formula & space group & system & method & result \\
\hline
PbAlF5 & P2/c & - & DFT-r2SCAN & net moment 0.0 μB/atom \\
SiGe:Ga (10% Ge, N_Ga = 10^15.2 cm⁻³, T_growth = 425 °C) & - & - & VASP (PBEsol with hybrid band edges) & log10 of the holes per cm³ 15.20; acceptor level 0.0396 eV; log10 of the solubility per cm³ 17.93; supersaturation -0.533 eV \\
Cu₃Rh on Rh(111) with an applied strain of +1.5% & - & - & RPBE & d-band centre -1.99 eV; lowest exchange energy with the second layer 0.47 eV; height of OH above the scaling line -0.17 eV \\
LaPbKF₆ & Imm2, orthorhombic & element: F, temperature: 800, vacancies: 0 & PET-MAD corrected by r²SCAN, by classical dynamics & log10 of F's tracer diffusion coefficient (or its upper limit) at 800 K in the perfect crystal, in dynamics under a potential corrected by DFT -5.93 cm²/s; log ionic conductivity of F (or its upper limit) at 800 K in the perfect crystal -1.12 log₁₀ of S/cm \\